## triclinic CdLiBO₃ [P-1, triclinic]
HSE06 hybrid DFT results
formation energy: -2.04 eV/atom

## CoRh₂W, slab model of the (100) surface, ~8 Å thick ({0001} of the parent hexagonal lattice), outermost Co replaced by Ir
HSE06 hybrid DFT results
magnetic moment: 0.29 μB/atom

## Mg4NiCu [P4/mcc]
DFT-LDA results
density of states within about 0.4 eV of the Fermi level: 0.395 states/eV per atom

## PtCo, slab model of the (001) surface, around 7 angstroms thick, outermost platinum swapped out for nickel
DFT-LDA results
work function: 5.13 eV

## tetragonal CuRu₂Sc₃ [P4/mmm, tetragonal]
PET-OMat-S (machine-learned potential) results
elastic constant C44: 41.57 GPa
Poisson's ratio (Hill average): 0.333
longitudinal speed of sound in a polycrystal: 5.029 km/s
transverse speed of sound in a polycrystal: 2.518 km/s
elastic Debye temperature: 328.1 K

## triclinic Sn₃AuSr₃ [P-1, triclinic], V_Sn⁰ center (next to 1 Au and 1 Sn), 28-site supercell
r2SCAN+D3(BJ) results
density of states within about 0.4 eV of the Fermi level: 0.302 states/eV per atom

## tetragonal Pt₁₂WMg₃ [P4/mmm, tetragonal], V_Pt⁰ center (site 5 of 5), 32-site supercell
MS-PBEl results
density of states within about 0.4 eV of the Fermi level: 0.652 states/eV per atom

## rhombohedral MnK₂GeF₆ [R-3, rhombohedral]
HSE06 hybrid DFT results
largest spin moment on one atom: 4.427 μB

## rhombohedral TaAu₃SeS₃ [R3m, rhombohedral]
DFT (PBEsol) results
calculated band gap: 0.41 eV

## orthorhombic AlGa₂PtLa(100) slab [Imm2, orthorhombic], 17.0-Å-thick slab
r2SCAN meta-GGA results
work function: 4.05 eV

## cubic Zn₂ZrMg(110) slab [Fm-3m, cubic], 6.9-Å-thick slab
GAM results
remark: doubtful: it includes the strain energy of another functional's geometry
surface energy: 1.45 J/m2

## Y6PSb5 [C2/m]
DFT (PBEsol) results
volume: 27.5 Å³/atom

## avogadrite (KBF₄) [Pnma, orthorhombic], (100) face, 13.0-Å-thick slab
vdW-DF3-opt2 results
ionization potential: 8.21 eV

## Ba5Pd2Sn [Fmmm], neutral H interstitial, 32-atom cell
MS1 results
remark: doubtful: the moment doesn't fit the electron count, so bands are partly filled on this k-mesh
net spin moment of the cell: 2.228 μB
largest spin moment on one atom: 0.029 μB

## PtCu3 [I4/mmm], (100) surface, 9.3 Å film
r2SCAN meta-GGA results
mean distance to the nearest neighbour: 2.554 Å
distance between the film's outermost nuclei: 7.398 Å
shortest distance between two atoms: 2.531 Å

## LaAgAl4Ge2 [R-3m]
HSE06 hybrid DFT results
density of states within about 0.4 eV of the Fermi level: 0.190 states/eV per atom

## K2Li2ThS4 [C2/m], (010) surface, 6.2 Å film
HSE06 hybrid DFT results
ionization potential: 3.63 eV

## tetragonal Al₄RhRu₃ [P4/mmm, tetragonal], Cd_Al center (next to 4 Rh and 4 Ru), sublattice concentration 1/16
r2SCAN meta-GGA results
density of states within about 0.4 eV of the Fermi level: 0.590 states/eV per atom

## monoclinic Au₂Pd₆Zr(100) slab [C2/m, monoclinic], 16.8-Å-thick slab
EAM (force field) results
surface energy: 1.54 J/m2

## tetragonal Fe₂WV(110) slab [P4/mmm, tetragonal], 5.8-Å-thick slab
PBEsol+DMFT results
largest lasting moment of a d shell in the paramagnet: 0.468 μB
largest instantaneous moment of a d shell: 1.955 μB
mass enhancement of the quasiparticles: 1.517

## PtTa2S6 [C2/m], Sb substituting for S (site 2 of 3), 1 in 18
vdW-DF-cx results
density of states within about 0.4 eV of the Fermi level: 0.226 states/eV per atom

## Rb2FeSe2O6 [R-3m], Cu substituting for Fe, 1 in 4
HSE06 hybrid DFT results
calculated widest gap near the Fermi level: 2.090 eV
calculated gap between filled and empty levels: 1.836 eV
net spin moment of the cell: 13 μB
largest spin moment on one atom: 3.656 μB

## hexagonal GaV₄GeC₂(11-20) slab [P-6m2, hexagonal], 5.9-Å-thick slab
HSE06 hybrid DFT results
work function: 4.02 eV

## tetragonal Li₂O(001) slab [P4₂/mnm, tetragonal], 13.8-Å-thick slab
HISS results
electron affinity: 1.23 eV

## orthorhombic CuNiSc(100) slab [Cmcm, orthorhombic], 3.9-Å-thick slab
r2SCAN+rVV10 results
work function: 4.01 eV

## Ni₂V₄P₃, slab model of the (010) surface, t_film ≈ 10 Å, surface ∥ parent {10-10}_hex, W replacing the outermost V
DFT (PBEsol) results
mean distance to the nearest neighbour: 2.294 Å
height between the outermost atoms: 9.089 Å
distance from a replaced site to the nearest atom of the rest of the film: 2.461 Å

## tetragonal CuRh₅Fe₄(101) slab [P4/mmm, tetragonal], 8.8-Å-thick slab
r2SCAN meta-GGA results
calculated band gap: 0.00 eV

## MgCd2Zn3Se6 [Cm], neutral Zn-on-Cd antisite (site 1 of 2), 36-atom cell, from the pure elements
MACE-MPA-0 (machine-learned potential) results
formation energy: -0.19 eV

## trigonal YSr₂S₃(11-20) slab [P-3m1, trigonal], 8.1-Å-thick slab
HSE06 hybrid DFT results
remark: doubtful: it includes the strain energy of another functional's geometry
surface energy: 0.93 J/m2

## trigonal MnTlAsI₆ [P312, trigonal]
r2SCAN+rVV10 results
largest spin moment on one atom: 4.617 μB

## tetragonal Ni₃Si [I4/mmm, tetragonal], V_Ni⁰ center (site 3 of 3), 32-site supercell
DFT (PBEsol) results
density of states within about 0.4 eV of the Fermi level: 0.895 states/eV per atom

## ScCuSSe [C2/m], (100) surface, 6.2 Å film
HSE06 hybrid DFT results
calculated smallest direct gap: 1.746 eV